Computed values

r2SCAN predicts that Ca13La3O14 (space group P4mm) has a volume of 15.6 Å³ per atom.
r²SCAN+rVV10 gives ZnIn2P2Te (space group Imm2) a bulk modulus of 64 GPa.